Calculated properties

With r2SCAN+rVV10, we obtain for the band of the rock of CH3 bonded to C (mixed with the C-C stretch of CH2 bonded to C and Si; wag of CH2 bonded to C and Si; the lower in wavenumber of 2 such; one mode per cell) at the reacting site before the step O-H* + O-Si(nPr)Cl2* → (O)2Si(nPr)Cl* + HCl (earlier: Si(nPr)Cl3 binds at O-H and loses Cl as HCl) on amorphous SiO2 slab bearing 4.1 OH per square nanometer of surface (1.5 nm² cell) (remark: not checked against measurements; one small patch, and a learned potential made the glass) a per-cell infrared absorption intensity for light polarized normal to the surface of 0.6 km/mol.
With rev-vdW-DF2, we obtain for the band of the bend of NH bonded to Hf and Si (one mode per cell) at the reacting site after the step N-H* + Hf(NMe2)4 → N-Hf(NMe2)3* + HNMe2 on NH2/NH-terminated β-Si3N4(10-10) (4.5 NH2 nm⁻², 4.5 NH nm⁻²) (1.3 nm² cell) (remark: not checked against measurements; the product may have lower forms) a per-cell infrared absorption intensity for light polarized normal to the surface of 70 km/mol.
With r2SCAN+rVV10, we obtain for the band of the antisymmetric Si-O stretch of O bonded to C and Si (mixed with the O-C stretch of CH3 bonded to O; one mode per cell) at the reacting site after the step Si-H* + Si(nPr)(OMe)3 → Si-Si(nPr)(OMe)2* + MeOH on H-passivated Si(100)-2×1 surface made up of H–Si–Si–H dimers (1.2 nm² cell) (remark: not checked against measurements; the product may have lower forms) a per-cell infrared absorption intensity for light polarized normal to the surface of 8.7 km/mol.
Calculations on the band of the wag of CH2 bonded to two C (mixed with the bend of CH bonded to two C and Ru; C-C stretch of CH bonded to two C and Ru; one mode per cell) at the reacting site after the step O-H* + Ru(EtCp)2 → O-Ru(EtCp)* + EtCpH on hydroxylated alpha-Al2O3 (0001) carrying 15.3 × 10¹⁴ bridging OH/cm² (1.4 nm² cell) with rev-vdW-DF2 (remark: not checked against measurements; the product may have lower forms) yield a per-cell infrared absorption intensity for light polarized normal to the surface of 3.4 km/mol.
With PBEsol, we obtain for the band of the symmetric Mo-N stretch of NH bonded to three Mo (one mode per cell) at the reacting site after the step NH2* → NH* + H* (earlier: NH2 is adsorbed alone) on bare (110)-oriented Mo (1.1 nm² cell) (remark: not checked against measurements; the product may have lower forms) a per-cell infrared absorption intensity for light polarized normal to the surface of 0.6 km/mol.
With r2SCAN+rVV10, we obtain for the band of the rock of CH3 bonded to C (mixed with the O-C stretch of CH2 bonded to C and O; C-C stretch of CH3 bonded to C; the 2nd highest in wavenumber of 3 such; 3 modes per cell) at the reacting site after the step O-H* + Si(OEt)4 → O-Si(OEt)3* + EtOH on amorphous InGaZnO4 slab bearing 6.9 OH per square nanometer of surface (1.2 nm² cell) (remark: not checked against measurements; one small patch, and a learned potential made the glass; the product may have lower forms) a per-cell infrared absorption intensity for light polarized normal to the surface of 6.2 km/mol.
Calculations on the band of the umbrella of CH3 bonded to O (one mode per cell) at the reacting site before the step OMe* → O* + CH3* (earlier: OMe is adsorbed alone) on bare Rh(111) (1.0 nm² cell) with PBEsol (remark: not checked against measurements) yield a per-cell infrared absorption intensity for light polarized normal to the surface of 0.9 km/mol.
Calculations on the band of the rock of CH2 bonded to C and N (mixed with the rock of CH3 bonded to C; one mode per cell) at the reacting site after the step Ge-H* + Hf(NEtMe)4 → Ge-NEtMe* + HfH(NEtMe)3 on H-passivated Ge(100)-2×1 surface made up of H–Ge–Ge–H dimers (1.3 nm² cell) with rev-vdW-DF2 (remark: not checked against measurements; the product may have lower forms) yield a per-cell infrared absorption intensity for light polarized normal to the surface of 1.2 km/mol.
Calculations on the band of the bend of OH bonded to two Hf (the highest in wavenumber of 4 such; one mode per cell) at the reacting site after the step O-H* + MoO2Cl2 → O-MoO2Cl* + HCl on amorphous HfO2 slab bearing 6.7 OH per square nanometer of surface (1.2 nm² cell) with rev-vdW-DF2 (remark: not checked against measurements; one small patch, and a learned potential made the glass; the product may have lower forms) yield a per-cell infrared absorption intensity for light polarized normal to the surface of 16 km/mol.
Calculations on the band of the bend of IrH bonded to 9 Ir (2 modes per cell) at the reacting site before the step Cl* + H* → HCl (earlier: HCl dissociates at a bond to H) on bare (111)-oriented Ir (1.0 nm² cell) with r2SCAN+rVV10 (remark: not checked against measurements) yield a per-cell infrared absorption intensity for light polarized normal to the surface of 0.1 km/mol.